Calculated properties

## ZrSHCl [R3m], sheet, 1 layer
DFT (LDA) results
remark: doubtful
E_vac − E_CBM: 4.83 eV

## rhombohedral HfSn2S3Se3 [R3], two-dimensional (2D) nanosheet, 3 monolayers
r2SCAN+D3(BJ)-ATM results
remark: doubtful
E_vac − E_CBM: 5.59 eV

## monoclinic Bi3SbS2Te4 [Pm], two-dimensional (2D) nanosheet, layer number N = 1
r2SCAN+rVV10 results
remark: doubtful
E_vac − E_CBM: 4.47 eV

## orthorhombic Bi2S2Se [Immm], (010) face, 13.8 Å thick film
revTPSS results
E_vac − E_CBM: 4.25 eV

## orthorhombic YCuS2 [P212121], (001) face, 18.5 Å thick film
r2SCAN+D3(BJ)-ATM results
E_vac − E_CBM: 4.29 eV

## trigonal Sn2NiF6 [P-3], two-dimensional (2D) nanosheet, 2 monolayers
TASK results
E_vac − E_CBM: 3.87 eV

## monoclinic Ga2AlAsTe3 [Cm], (010) face, 4.1 Å thick film
HSE03 results
E_vac − E_CBM: 3.52 eV

## monoclinic In4AlP2Sb3 [C2], (100) face, 9.7 Å thick film
PBEsol+D3 results
E_vac − E_CBM: 3.31 eV

## tetragonal ordered HgSe0.5Te0.5 [P-4m2], (100) face, 6.7 Å thick film
DFT (LDA) results
E_vac − E_CBM: 4.56 eV

## RbAg2Cl3, (010) thin film, thickness t ≈ 8 Å (ordered-cell indices), Au substitution at the outermost Ag sites
DFT (PBEsol) results
E_vac − E_CBM: 4.27 eV

## monoclinic ordered PbSe0.5Te0.5 [C2/m], (010) face, 17.8 Å thick film
BEEF-vdW results
E_vac − E_CBM: 4.12 eV

## ZrP2O6F2 [P-3m1], sheet, 2 layers
HSEsol results
E_vac − E_CBM: 3.22 eV

## trigonal HgBiAs [P3m1], (11-20) face, 8.2 Å thick film
hybrid DFT (HSE06) results
remark: doubtful: this k-mesh is coarse for a metal
E_vac − E_CBM: 3.54 eV

## monoclinic Hf2ZrTi2S10 [C2/m], two-dimensional (2D) nanosheet, 2 monolayers
DFT (LDA) results
E_vac − E_CBM: 5.93 eV

## tetragonal Y2Ti2O5S2 [I4/mmm], (101) face, 7.4 Å thick film
HISS results
E_vac − E_CBM: 3.02 eV

## monoclinic AgCdGaTe3 [Cm], (010) face, 6.7 Å thick film
DFT (r2SCAN) results
E_vac − E_CBM: 3.89 eV

## ordered Hg0.5Zn0.5S, (110) thin film, thickness: approx. 8 Å, indexing: ordered cell
DFT (r2SCAN) results
E_vac − E_CBM: 4.27 eV

## trigonal LiCaGaF6 [P312], (11-20) face, 10.2 Å thick film
sX-LDA results
E_vac − E_CBM: 3.11 eV

## monoclinic InGa2As2Sb [Cm], (010) face, 6.3 Å thick film
WC results
E_vac − E_CBM: 4.53 eV

## orthorhombic SrZnOTe [Cmc21], (100) face, 6.4 Å thick film
HISS results
E_vac − E_CBM: 2.12 eV

## NbAsO5 [P4/n], (100) surface, 16.5 Å film
DFT (PBEsol) results
E_vac − E_CBM: 5.52 eV

## rhombohedral MgSc2MnO6 [R-3], (11-20) face, 5.3 Å thick film
HSEsol results
E_vac − E_CBM: 4.38 eV

## monoclinic Pb5CdS6 [C2/m], (010) face, 12.3 Å thick film
DFT (r2SCAN) results
E_vac − E_CBM: 3.15 eV

## ordered Sb2S0.5Te2.5, neutral Te vacancy (site 5 of 5) in a sheet, 20-site supercell
TASK results
remark: doubtful
E_vac − E_CBM: 4.13 eV

## ZrBrCl, Se substitutional on Cl in a sheet, with 12.5% selenium
hybrid DFT (HSE06) results
remark: doubtful
E_vac − E_CBM: 3.95 eV

## monoclinic Ba2GeO2S2 [P21/m], (010) face, 6.1 Å thick film
DFT (r2SCAN) results
E_vac − E_CBM: 1.81 eV

## rhombohedral MnS2 [R-3m], two-dimensional (2D) nanosheet, 4 monolayers
r2SCAN+rVV10 results
E_vac − E_CBM: 5.50 eV

## BaSn2O3 [Imma], (001) surface, 15.4 Å film
HSE12 results
E_vac − E_CBM: 2.93 eV

## orthorhombic AgInTe2 [Pna21], (010) face, 13.6 Å thick film
N12-SX results
E_vac − E_CBM: 3.73 eV

## rhombohedral SnS2 [R-3m], two-dimensional (2D) nanosheet, layer number N = 1
rVV10 results
E_vac − E_CBM: 5.49 eV
experimental value: SnS2 (P-3m1): electron affinity = 4.16 eV (single crystal, 300 K, slight surface contamination, possible band bending, XPS and IPES)

## Ba2CaF6 [Immm], (010) surface, 8.9 Å film
DFT (r2SCAN) results
E_vac − E_CBM: 3.17 eV

## monoclinic AgMnO2 [C2/m], (100) face, 10.7 Å thick film
DFT (r2SCAN) results
remark: not the ground state
E_vac − E_CBM: 4.23 eV